crystal	symmetry	theory	lattice constant a [Å]	lattice constant c [Å]	measured
In2Zn2S5	R3m, rhombohedral	r²SCAN+D3	3.862	45.434	a = 3.85, c = 46.27 Å (IIIa, 300 K)